Q: What does scalar-relativistic ωB97M-V give for a pair of neutral O and K atoms in vacuum (lowest-energy electronic solution found, head-on encounter, energy as ECM) (remark: not checked against measurements)?
A: The turning-point distance for a collision energy of 1000 eV is 0.3497 Å and the turning-point distance for a collision energy of 3000 eV is 0.2139 Å.

Q: What does scalar-relativistic MP2 give for an isolated pair of neutral Ge and Tc atoms (lowest electronic state found, head-on collision, by centre-of-mass energy) (remark: not checked against measurements)?
A: The turning-point distance for a collision energy of 1000 eV is 0.618 Å.

Task: estimate the scalar-relativistic r2SCAN result for an isolated pair of neutral La and Hg atoms (lowest electronic state found, head-on collision, by centre-of-mass energy) (remark: not checked against measurements; r2SCAN's free La atom has a configuration that isn't the lowest in CCSD(T)).
Answer: turning-point distance for a collision energy of 1 eV 2.410 Å, turning-point distance for a collision energy of 3 eV 2.198 Å, turning-point distance for a collision energy of 10 eV 1.897 Å, turning-point distance for a collision energy of 30 eV 1.603 Å and turning-point distance for a collision energy of 100 eV 1.292 Å

Task: estimate the scalar-relativistic PBE0 result for a pair of neutral In and Os atoms in vacuum (lowest-energy electronic solution found, head-on encounter, energy as ECM) (remark: not checked against measurements; lacks spin-orbit coupling, which matters here).
Answer: turning-point distance for a collision energy of 1 eV 2.040 Å, turning-point distance for a collision energy of 3 eV 1.941 Å, turning-point distance for a collision energy of 10 eV 1.755 Å, turning-point distance for a collision energy of 30 eV 1.522 Å and turning-point distance for a collision energy of 100 eV 1.239 Å

Task: estimate the scalar-relativistic ωB97M-V result for an isolated pair of neutral V and Pt atoms (lowest electronic state found, head-on collision, by centre-of-mass energy) (remark: not checked against measurements).
Answer: turning-point distance for a collision energy of 300 eV 0.856 Å, turning-point distance for a collision energy of 1000 eV 0.640 Å and turning-point distance for a collision energy of 3000 eV 0.4589 Å

Task: estimate the scalar-relativistic MP2 result for an isolated pair of neutral Na and Pd atoms (lowest electronic state found, head-on collision, by centre-of-mass energy) (remark: not checked against measurements).
Answer: turning-point distance for a collision energy of 1 eV 1.888 Å, turning-point distance for a collision energy of 3 eV 1.717 Å, turning-point distance for a collision energy of 10 eV 1.466 Å, turning-point distance for a collision energy of 30 eV 1.228 Å, turning-point distance for a collision energy of 100 eV 0.962 Å and turning-point distance for a collision energy of 1000 eV 0.4982 Å

Q: What does scalar-relativistic r2SCAN give for an isolated pair of neutral Ti and Nb atoms (lowest electronic state found, head-on collision, by centre-of-mass energy) (remark: not checked against measurements; r2SCAN's free Ti atom has a configuration that isn't the lowest in CCSD(T))?
A: The turning-point distance for a collision energy of 1 eV is 1.603 Å, the turning-point distance for a collision energy of 3 eV is 1.543 Å, the turning-point distance for a collision energy of 10 eV is 1.416 Å, the turning-point distance for a collision energy of 30 eV is 1.245 Å, the turning-point distance for a collision energy of 100 eV is 1.016 Å and the turning-point distance for a collision energy of 300 eV is 0.802 Å.

Task: estimate the scalar-relativistic MP2 result for a pair of neutral B and Cl atoms in vacuum (lowest-energy electronic solution found, head-on encounter, energy as ECM) (remark: not checked against measurements).
Answer: turning-point distance for a collision energy of 1 eV 1.236 Å, turning-point distance for a collision energy of 3 eV 1.194 Å, turning-point distance for a collision energy of 10 eV 1.093 Å, turning-point distance for a collision energy of 30 eV 0.939 Å, turning-point distance for a collision energy of 100 eV 0.704 Å and turning-point distance for a collision energy of 300 eV 0.4697 Å

Task: estimate the scalar-relativistic MP2 result for a pair of neutral Li and Tc atoms in vacuum (lowest-energy electronic solution found, head-on encounter, energy as ECM) (remark: not checked against measurements).
Answer: turning-point distance for a collision energy of 1 eV 1.811 Å, turning-point distance for a collision energy of 3 eV 1.503 Å, turning-point distance for a collision energy of 10 eV 1.197 Å, turning-point distance for a collision energy of 30 eV 0.958 Å, turning-point distance for a collision energy of 100 eV 0.705 Å and turning-point distance for a collision energy of 300 eV 0.4993 Å

Task: estimate the scalar-relativistic ωB97M-V result for an isolated pair of neutral F and As atoms (lowest electronic state found, head-on collision, by centre-of-mass energy) (remark: not checked against measurements).
Answer: turning-point distance for a collision energy of 1000 eV 0.4193 Å and turning-point distance for a collision energy of 3000 eV 0.2736 Å

Q: What does scalar-relativistic r2SCAN give for a pair of neutral Ba and Ir atoms in vacuum (lowest-energy electronic solution found, head-on encounter, energy as ECM) (remark: not checked against measurements)?
A: The turning-point distance for a collision energy of 300 eV is 1.020 Å, the turning-point distance for a collision energy of 1000 eV is 0.770 Å and the turning-point distance for a collision energy of 3000 eV is 0.568 Å.

Q: What does scalar-relativistic ωB97M-V give for a pair of neutral Sc and Sr atoms in vacuum (lowest-energy electronic solution found, head-on encounter, energy as ECM) (remark: not checked against measurements)?
A: The turning-point distance for a collision energy of 1000 eV is 0.561 Å and the turning-point distance for a collision energy of 3000 eV is 0.3857 Å.

Q: What does scalar-relativistic LDA give for an isolated pair of neutral Cu and Nb atoms (lowest electronic state found, head-on collision, by centre-of-mass energy) (remark: not checked against measurements)?
A: The turning-point distance for a collision energy of 1000 eV is 0.603 Å and the turning-point distance for a collision energy of 3000 eV is 0.4251 Å.

Task: estimate the scalar-relativistic PBE0 result for a pair of neutral Te and Ir atoms in vacuum (lowest-energy electronic solution found, head-on encounter, energy as ECM) (remark: not checked against measurements; lacks spin-orbit coupling, which matters here).
Answer: turning-point distance for a collision energy of 1 eV 1.906 Å, turning-point distance for a collision energy of 3 eV 1.844 Å, turning-point distance for a collision energy of 10 eV 1.704 Å, turning-point distance for a collision energy of 30 eV 1.515 Å and turning-point distance for a collision energy of 100 eV 1.262 Å

Q: What does scalar-relativistic ωB97M-V give for a pair of neutral N and Te atoms in vacuum (lowest-energy electronic solution found, head-on encounter, energy as ECM) (remark: not checked against measurements)?
A: The turning-point distance for a collision energy of 1 eV is 1.503 Å, the turning-point distance for a collision energy of 3 eV is 1.445 Å, the turning-point distance for a collision energy of 10 eV is 1.323 Å, the turning-point distance for a collision energy of 30 eV is 1.154 Å, the turning-point distance for a collision energy of 100 eV is 0.910 Å and the turning-point distance for a collision energy of 300 eV is 0.671 Å.

Task: estimate the scalar-relativistic ωB97M-V result for a pair of neutral K and Ag atoms in vacuum (lowest-energy electronic solution found, head-on encounter, energy as ECM) (remark: not checked against measurements).
Answer: turning-point distance for a collision energy of 1 eV 2.060 Å, turning-point distance for a collision energy of 3 eV 1.886 Å, turning-point distance for a collision energy of 10 eV 1.616 Å, turning-point distance for a collision energy of 30 eV 1.348 Å, turning-point distance for a collision energy of 100 eV 1.053 Å and turning-point distance for a collision energy of 300 eV 0.813 Å

Q: What does scalar-relativistic CCSD(T) give for a pair of neutral Al and La atoms in vacuum (lowest-energy electronic solution found, head-on encounter, energy as ECM) (remark: not checked against measurements)?
A: The turning-point distance for a collision energy of 1 eV is 2.099 Å, the turning-point distance for a collision energy of 3 eV is 1.945 Å, the turning-point distance for a collision energy of 10 eV is 1.693 Å, the turning-point distance for a collision energy of 30 eV is 1.424 Å, the turning-point distance for a collision energy of 100 eV is 1.095 Å and the turning-point distance for a collision energy of 300 eV is 0.797 Å.

Q: What does scalar-relativistic LDA give for a pair of neutral As and Ag atoms in vacuum (lowest-energy electronic solution found, head-on encounter, energy as ECM) (remark: not checked against measurements)?
A: The turning-point distance for a collision energy of 1000 eV is 0.637 Å and the turning-point distance for a collision energy of 3000 eV is 0.4594 Å.

Q: What does scalar-relativistic LDA give for an isolated pair of neutral V and La atoms (lowest electronic state found, head-on collision, by centre-of-mass energy) (remark: not checked against measurements)?
A: The turning-point distance for a collision energy of 1000 eV is 0.610 Å and the turning-point distance for a collision energy of 3000 eV is 0.4373 Å.

Task: estimate the scalar-relativistic CCSD(T) result for an isolated pair of neutral Na and I atoms (lowest electronic state found, head-on collision, by centre-of-mass energy) (remark: not checked against measurements).
Answer: turning-point distance for a collision energy of 1 eV 1.912 Å, turning-point distance for a collision energy of 3 eV 1.809 Å, turning-point distance for a collision energy of 10 eV 1.587 Å, turning-point distance for a collision energy of 30 eV 1.298 Å, turning-point distance for a collision energy of 100 eV 1.001 Å and turning-point distance for a collision energy of 300 eV 0.767 Å

Q: What does scalar-relativistic LDA give for a pair of neutral Rb and Tc atoms in vacuum (lowest-energy electronic solution found, head-on encounter, energy as ECM) (remark: not checked against measurements)?
A: The turning-point distance for a collision energy of 1 eV is 1.980 Å, the turning-point distance for a collision energy of 3 eV is 1.846 Å, the turning-point distance for a collision energy of 10 eV is 1.643 Å, the turning-point distance for a collision energy of 30 eV is 1.416 Å, the turning-point distance for a collision energy of 100 eV is 1.142 Å and the turning-point distance for a collision energy of 300 eV is 0.902 Å.

Q: What does scalar-relativistic r2SCAN give for an isolated pair of neutral La and Os atoms (lowest electronic state found, head-on collision, by centre-of-mass energy) (remark: not checked against measurements)?
A: The turning-point distance for a collision energy of 1000 eV is 0.765 Å and the turning-point distance for a collision energy of 3000 eV is 0.566 Å.

Q: What does scalar-relativistic Hartree-Fock give for a pair of neutral Na and Si atoms in vacuum (lowest-energy electronic solution found, head-on encounter, energy as ECM) (remark: not checked against measurements)?
A: The turning-point distance for a collision energy of 1000 eV is 0.3539 Å and the turning-point distance for a collision energy of 3000 eV is 0.2175 Å.

Q: What does scalar-relativistic LDA give for an isolated pair of neutral Br and Bi atoms (lowest electronic state found, head-on collision, by centre-of-mass energy) (remark: not checked against measurements)?
A: The turning-point distance for a collision energy of 300 eV is 0.968 Å, the turning-point distance for a collision energy of 1000 eV is 0.718 Å and the turning-point distance for a collision energy of 3000 eV is 0.521 Å.

Task: estimate the scalar-relativistic ωB97M-V result for a pair of neutral La and Hf atoms in vacuum (lowest-energy electronic solution found, head-on encounter, energy as ECM) (remark: not checked against measurements).
Answer: turning-point distance for a collision energy of 1000 eV 0.750 Å and turning-point distance for a collision energy of 3000 eV 0.554 Å

Task: estimate the scalar-relativistic MP2 result for a pair of neutral S and La atoms in vacuum (lowest-energy electronic solution found, head-on encounter, energy as ECM) (remark: not checked against measurements).
Answer: turning-point distance for a collision energy of 1 eV 1.787 Å, turning-point distance for a collision energy of 3 eV 1.733 Å, turning-point distance for a collision energy of 10 eV 1.604 Å, turning-point distance for a collision energy of 30 eV 1.406 Å, turning-point distance for a collision energy of 100 eV 1.126 Å and turning-point distance for a collision energy of 300 eV 0.842 Å

Q: What does scalar-relativistic CCSD(T) give for a pair of neutral Lu and Au atoms in vacuum (lowest-energy electronic solution found, head-on encounter, energy as ECM) (remark: not checked against measurements)?
A: The turning-point distance for a collision energy of 1 eV is 1.935 Å, the turning-point distance for a collision energy of 3 eV is 1.860 Å, the turning-point distance for a collision energy of 10 eV is 1.699 Å, the turning-point distance for a collision energy of 30 eV is 1.488 Å, the turning-point distance for a collision energy of 100 eV is 1.226 Å and the turning-point distance for a collision energy of 300 eV is 0.994 Å.

Task: estimate the scalar-relativistic LDA result for a pair of neutral Co and Zn atoms in vacuum (lowest-energy electronic solution found, head-on encounter, energy as ECM) (remark: not checked against measurements).
Answer: turning-point distance for a collision energy of 1 eV 1.774 Å, turning-point distance for a collision energy of 3 eV 1.652 Å, turning-point distance for a collision energy of 10 eV 1.435 Å, turning-point distance for a collision energy of 30 eV 1.212 Å, turning-point distance for a collision energy of 100 eV 0.968 Å and turning-point distance for a collision energy of 300 eV 0.750 Å

Q: What does scalar-relativistic r2SCAN give for the isolated neutral Te–Te diatomic system (lowest-energy electronic solution found, head-on encounter, energy as ECM) (remark: not checked against measurements)?
A: The turning-point distance for a collision energy of 1 eV is 2.052 Å, the turning-point distance for a collision energy of 3 eV is 1.976 Å, the turning-point distance for a collision energy of 10 eV is 1.812 Å, the turning-point distance for a collision energy of 30 eV is 1.583 Å, the turning-point distance for a collision energy of 100 eV is 1.278 Å and the turning-point distance for a collision energy of 300 eV is 1.012 Å.

Task: estimate the scalar-relativistic PBE0 result for a pair of neutral Xe and Bi atoms in vacuum (lowest-energy electronic solution found, head-on encounter, energy as ECM) (remark: not checked against measurements).
Answer: turning-point distance for a collision energy of 300 eV 1.070 Å, turning-point distance for a collision energy of 1000 eV 0.798 Å and turning-point distance for a collision energy of 3000 eV 0.583 Å

Q: What does scalar-relativistic CCSD(T) give for a pair of neutral Cr and Bi atoms in vacuum (lowest-energy electronic solution found, head-on encounter, energy as ECM) (remark: not checked against measurements; lacks spin-orbit coupling, which matters here)?
A: The turning-point distance for a collision energy of 1 eV is 2.051 Å, the turning-point distance for a collision energy of 3 eV is 1.928 Å, the turning-point distance for a collision energy of 10 eV is 1.715 Å and the turning-point distance for a collision energy of 30 eV is 1.468 Å.

Q: What does scalar-relativistic LDA give for a pair of neutral Rh and Ag atoms in vacuum (lowest-energy electronic solution found, head-on encounter, energy as ECM) (remark: not checked against measurements)?
A: The turning-point distance for a collision energy of 1 eV is 1.899 Å, the turning-point distance for a collision energy of 3 eV is 1.811 Å, the turning-point distance for a collision energy of 10 eV is 1.636 Å, the turning-point distance for a collision energy of 30 eV is 1.427 Å, the turning-point distance for a collision energy of 100 eV is 1.168 Å and the turning-point distance for a collision energy of 300 eV is 0.926 Å.